Simulation summary

Q: What does r2SCAN meta-GGA give for hieratite (K2SiF6) ([111] axis strained by +3%, remaining dimensions unchanged)?
A: The E_strained − E_unstrained is 1.554 meV atom⁻¹ and the σ (uniaxial, tension positive) is 1.114 GPa.

Task: estimate the SevenNet-l3i5 (machine-learned potential) result for ordered In0.25Al0.75As [No. 160] (+1.6% equibiaxial strain in (0001), other strain components zero).
Answer: E_strained − E_unstrained 5.603 meV atom⁻¹ and mean in-plane stress σ_∥ (positive = tensile) 2.159 GPa

Q: What does rigid-ion Morse (force field) give for ordered Sn0.25Ge0.75O2 [No. 3] (+1% [001] uniaxial strain)?
A: The E_strained − E_unstrained is 1.099 meV atom⁻¹ and the σ (uniaxial, tension positive) is 3.543 GPa.

Q: What does SevenNet-0 (machine-learned potential) give for Cl6 K2 W1 [No. 225] (under biaxial strain of +1% in the (001) plane)?
A: The E_strained − E_unstrained is 0.256 meV atom⁻¹ and the mean in-plane stress σ_∥ (positive = tensile) is 0.149 GPa.